First-principles data

Q: What does LDA give for Cd replacing Ag (CdAg) in AgCNO (P21/m, monoclinic) (substitution level 1/8) (remark: doubtful: it includes the strain energy of another functional's geometry)?
A: The substitution energy E_sub is 0.22 eV.

Task: estimate the LDA result for N replacing O (NO) in orthorhombic antiperovskite Ba3OSi (substitution level 1/8) (remark: doubtful: it includes the strain energy of another functional's geometry).
Answer: substitution energy E_sub 3.94 eV

Q: What does r2SCAN give for Pb replacing Bi (PbBi) in Ba5BiSn2 (Fmmm, orthorhombic) (substitution level 1/4)?
A: The substitution energy E_sub is 0.93 eV.

Task: estimate the r2SCAN result for Cd replacing Pt (CdPt) in Cu3Pt (Pm-3m, cubic) (substitution level 1/8).
Answer: substitution energy E_sub 0.58 eV

Q: What does optB88-vdW give for Bi replacing Sn (BiSn) in LaMgSn (P63/mmc, hexagonal) (substitution level 1/12) (remark: doubtful: it includes the strain energy of another functional's geometry)?
A: The substitution energy E_sub is -0.01 eV.

Task: estimate the SevenNet-l3i5 (machine-learned potential) result for S replacing F (SF) in BaBiFMg (P4/nmm, tetragonal) (substitution level 1/8).
Answer: substitution energy E_sub 2.86 eV

Q: What does r2SCAN give for Zn replacing Cu (ZnCu) (site 1 of 3) in ordered ScCu2Ga1.5Al0.5 (P-4m2, tetragonal) (substitution level 1/16)?
A: The substitution energy E_sub is -0.14 eV.

Q: What does PBEsol give for C substituting for N (site 3 of 3) in HfTa5N6 (P-3m1) (1 in 24)?
A: The substitution energy E_sub is 1.51 eV.

Task: estimate the HSE06 result for Zn replacing Al (ZnAl) in delafossite AlCuO2 (R-3m, rhombohedral) (substitution level 1/7) (remark: doubtful: it includes the strain energy of another functional's geometry).
Answer: substitution energy E_sub 5.35 eV

Q: What does PBEsol give for Ge replacing Sb (GeSb) (site 1 of 4) in Al7AsP2Sb4 (R3m, rhombohedral) (substitution level 1/16)?
A: The substitution energy E_sub is 0.50 eV.

Q: What does r2SCAN give for Pt replacing Fe (PtFe) (12-fold site) in epsilon-Al8Fe5 (substitution level 1/10)?
A: The substitution energy E_sub is -1.13 eV.

Q: What does PBEsol give for Sb substituting for Te in Mg2Cd2S3Te (P3m1) (1 in 4)?
A: The substitution energy E_sub is 1.24 eV.

Task: estimate the PBEsol result for Ge replacing As (GeAs) (next to 3 Pd and 6 Y) in AsPdY (P31m, trigonal) (substitution level 1/9) (remark: doubtful).
Answer: substitution energy E_sub 0.76 eV

Q: What does BLYP give for Se replacing Te (SeTe) (5-fold site) in CsRbTe3 (Cc, monoclinic) (substitution level 1/18) (remark: doubtful: it includes the strain energy of another functional's geometry)?
A: The substitution energy E_sub is 0.01 eV.

Q: What does r2SCAN give for Cu replacing Mn (CuMn) in Fe3MnN4 (I-42m, tetragonal) (substitution level 1/4)?
A: The substitution energy E_sub is 1.30 eV.

Q: What does optPBE-vdW give for Zn substituting for Ru in hcp Ru (P63/mmc) (1 in 36) (remark: doubtful: it includes the strain energy of another functional's geometry)?
A: The substitution energy E_sub is 0.54 eV.

Q: What does r2SCAN+SOC give for Zn substituting for Si in Ta2Si (I4/mcm) (1 in 8)?
A: The substitution energy E_sub is 1.51 eV.

Q: What does optB88-vdW give for Ag replacing In (AgIn) in AuInMg (F-43m, cubic) (substitution level 1/16) (remark: doubtful: it includes the strain energy of another functional's geometry)?
A: The substitution energy E_sub is 0.58 eV.

Task: estimate the HSE06 result for Nb substituting for Mo in Mo3Al2C (P4132) (1 in 12) (remark: doubtful: the cells may differ in a second way, such as a distortion that only some of them made, so their differences needn't come from the stated change).
Answer: substitution energy E_sub -1.04 eV

Q: What does HSE06 give for Ga replacing As (GaAs) (next to 6 Nb) in AsCNbTa (P-6m2, hexagonal) (substitution level 1/8)?
A: The substitution energy E_sub is 0.71 eV.

Task: estimate the SOGGA11 result for N replacing P (NP) (next to 4 In) in ordered In0.875Al0.125P0.25As0.75 (Pmm2, orthorhombic) (substitution level 1/4).
Answer: substitution energy E_sub 1.34 eV

Q: What does HSE06 give for Pb substituting for In (site 1 of 3) in In5Al2As7 (I-4m2) (1 in 10) (remark: doubtful: it includes the strain energy of another functional's geometry)?
A: The substitution energy E_sub is 1.52 eV.

Q: What does PBEsol give for Fe substituting for Rh in Zr5Rh2Pt (Fmmm) (1 in 8)?
A: The substitution energy E_sub is 0.95 eV.

Q: What does r2SCAN give for Pb replacing Ag (PbAg) (next to 3 Ag and 5 Te) in Ag2SeTe2 (P-1, triclinic) (substitution level 1/12) (remark: doubtful: it includes the strain energy of another functional's geometry)?
A: The substitution energy E_sub is -0.20 eV.